Calculated properties

We ran r2SCAN meta-GGA on rhombohedral Cs₂SrZn₃F₁₂ (R3̄m, rhombohedral) and found that its ΔHf is -2.72 eV/atom.
We ran r2SCAN meta-GGA on tetragonal NaBiCrMoO₈ (I4̄, tetragonal) and found that its non-SOC r2SCAN band gap is 2.16 eV.
When WC-type MoN (P-6m2) is calculated with r2SCAN meta-GGA, the dip position in the reflection spectrum is 450 nm and the reflectance at the dip is 31 %.
We ran r2SCAN with spin–orbit coupling on triclinic Cs₂NbBrCl₆ (P1̄, triclinic) and found that its magnitude of the valence-band spin splitting is 0.00 meV, its spin-splitting parameter α of the valence band is 0.00 eV Å, its spin-orbit-induced spin splitting in the conduction band is 0.00 meV and its conduction-band spin-splitting coefficient α is 0.00 eV Å.
We ran r2SCAN+rVV10 shifted to the HSE06 gap on triclinic C₂₂H₂₄N₄O₄Zn (P1̄, triclinic) and found that its lowest photon energy with direct absorption coefficient α_dir ≥ 1 μm⁻¹ is 3.15 eV, its calculated absorption onset relative to the band gap is 0.28 eV, its lowest photon energy with direct absorption coefficient α_dir ≥ 10 μm⁻¹ is 3.62 eV, its absorption coefficient at 589 nm from direct transitions is 0.00 per μm and its limiting efficiency of a 0.5-micrometre-thick solar cell based on the direct absorption spectrum is 3.8 %.
When the 155Gd nuclear gamma resonance (NGR) spectrum of rhombohedral GdHIF (R3̄m, rhombohedral) is calculated with r2SCAN+rVV10, the Gd isomer shift relative to the SmPd₃ source is 0.63 mm/s, the signed quadrupole coupling constant (QCC) of Gd is 1.12 mm/s, the electric field gradient Vzz at Gd is 2.55 ×10²¹ V/m² and the asymmetry parameter of the electric field gradient at Gd is 0.01.
We ran r2SCAN meta-GGA on tetragonal BaSr₂In₂ (P4/mbm, tetragonal) and found that its magnetic moment per atom is 0.13 μB per atom.
When tetragonal Sc₂Ir₅SiB₂ (P4/mbm, tetragonal) is calculated with r2SCAN meta-GGA, the avg. Bader vol. (Sc) is 9.2 Å3, the avg. Bader vol. (Ir) is 17.8 Å3, the avg. Bader vol. (Si) is 10.2 Å3 and the avg. Bader vol. (B) is 6.8 Å3.